First-principles data

crystal	symmetry	case	theory	remark	result
Sc3As2Se	C2/c	-	v2-sregTM	-	DOS within ~0.4 eV of EF 0.343 states/eV per atom
Au3Ni4In2	C2/m	-2% biaxial strain in the (001) plane	HSE	-	DOS within ~0.2 eV of EF 0.274 states/eV per atom; E_strain 10.31 meV atom⁻¹; mean biaxial stress (tension positive) -5.582 GPa
K2CdSnBr6	R3	-	r2SCAN+D3(BJ)	doubtful: it includes the strain energy of another functional's geometry	heat of formation -1.52 eV atom⁻¹
ordered Rb1.5K0.5ZnPb	Pm	-0.75% biaxial strain in the (001) plane	GGA-PBEsol	doubtful: the gap is so narrow that the bands may be inverted	effective mass of electrons 0.16 m_0
Sc2CS	P-4m2	-	AM05	doubtful: it includes the strain energy of another functional's geometry	heat of formation -0.93 eV atom⁻¹
Pt2Al	Pmma	-1% biaxial strain in the (100) plane	r²SCAN	-	longest Al bond length in the first coordination shell 2.988 Å; lattice strain perpendicular to the (100) planes 0.950 %
BaN6	P21/m	-	HSE	-	computed minimum vertical band gap 5.088 eV
OsAg2CuO4	P2/m	-	MACE-MPA-0 (machine-learned potential)	doubtful: it relaxed to a cell whose proportions differ from the given one's by over 8%; without LO-TO splitting	maximum zone-center phonon frequency (no LO-TO splitting) 531 cm⁻¹
ordered Hg0.2Zn0.8S0.6Se0.4	Imm2	-	GGA-PBEsol	-	effective mass of electrons 0.10 m_0
TaCoPd6	P-6m2	-	PET-OMat-S (machine-learned potential)	-	softest optical mode frequency at q = 0 (negative if unstable) 49.43 cm⁻¹
Sr2Hf2ZrO8	C2/m	-	evGW0@PBEsol	-	computed energy gap 6.48 eV
Sr2PdAl	R3m	-	HSE	-	computed energy gap 0.00 eV
HgSnN2	I-42d	-	MACE-MPA-0 (machine-learned potential)	without LO-TO splitting	maximum zone-center phonon frequency (no LO-TO splitting) 600 cm⁻¹
C10H22Cl4Se2Sn	C2/c	at 2 GPa	rVV10	-	computed minimum vertical band gap 2.443 eV
strontium nickel tungstate	I4/m	-2% uniaxial strain along [001]	GGA-PBEsol	doubtful	effective mass of electrons 0.72 m_0
TlGaF6	R-3	on the lattice of InGaF6	HSE	-	effective mass of electrons 0.55 m_0